DFT results

[HISS] MgPd5Ag4 (space group P4/mmm), (110) surface, 8.9 Å film: near-Fermi-level density of states (DOS, window half-width ≈ 0.2 eV) = 0.188 states/eV per atom
[HSE06] Pd2ZrMg (space group Fm-3m), (110) face, t_film = 6.9 Å (remark: doubtful): near-Fermi-level density of states (DOS, window half-width ≈ 0.2 eV) = 0.609 states/eV per atom